VRe2O9 in P4/ncc, (001) surface / r2SCAN+rVV10 / specific surface energy: 0.26 J/m²
B19 MgCd, (011) facet / r2SCAN / specific surface energy: 0.65 J/m²
Sr3Rh4Pb13 intermetallic in Pm-3n, No. 223, (211) facet / r2SCAN / specific surface energy: 0.69 J/m²
silver phosphide Ag3P11 in Cm, No. 8, (001) facet / r2SCAN / specific surface energy: 0.49 J/m²